First-principles data

CsCrTe2 (space group R3m) | HSE | calculated widest DOS gap near the Fermi level EF 0.871 eV | calculated HOMO-LUMO energy gap ΔEHL 0.871 eV | largest on-site spin moment 3.533 Bohr magnetons
CaMgSbI (space group R-3m), two-dimensional crystal, thickness 1 layer | rVV10 | directionally averaged hole effective mass (harmonic mean) 0.300 m_0